formula & symmetry & case & method & change in volume [%] \\
\hline
MgSr2TeO6 & P4/mmm & at 6 GPa & DFT-r2SCAN & -4.616 \\
TaNb$_{3}$VN$_{5}$ & R3m & pressurized to 4 GPa & DFT-r2SCAN & -1.236 \\
Bi2TiAlO6 & No. 123 & pressurized to 1.5 GPa & DFT-r2SCAN & -0.740 \\
GeGa$_{2}$S$_{4}$ & R$\bar{3}$m & pressurized to 8 GPa & rev-vdW-DF2 & -11.29 \\
HfSnSe4 & P-4m2 & at 1 GPa & DFT-PBEsol & -1.483 \\
RuSn$_{2}$ & I4/mcm & pressurized to 5 GPa & DFT-r2SCAN & -3.388 \\
SnGe2Te3 & I4/mmm & at 4.5 GPa & DFT-PBEsol & -7.327 \\
T2-Mo$_{5}$B$_{2}$Si & - & pressurized to 10 GPa & DFT-PBEsol & -3.194 \\
Hf$_{3}$Pt & P6$_{3}$/mmc & pressurized to 5 GPa & DFT-PBEsol & -3.078 \\
SrIBr & P4/nmm & pressurized to 1 GPa & DFT-PBE & -3.687 \\
PbSrZrSnO6 & P4/mmm & at 2.5 GPa & DFT-PBEsol & -1.472 \\
Au$_{2}$GaAlS$_{4}$ & I$\bar{4}$ & pressurized to 1.5 GPa & DFT-PBE & -1.983 \\
Hf2Zr2NbN5 & I4/mmm & at 10 GPa & DFT-PBE & -3.436 \\
Sb2B3N5 & R3m & at 10 GPa & DFT-PBEsol & -4.782 \\
ZnPbS$_{2}$ & P4mm & pressurized to 4 GPa & rev-vdW-DF2 & -7.403 \\
TaSbO$_{5}$ & I4mm & pressurized to 6 GPa & DFT-PBE & -4.841 \\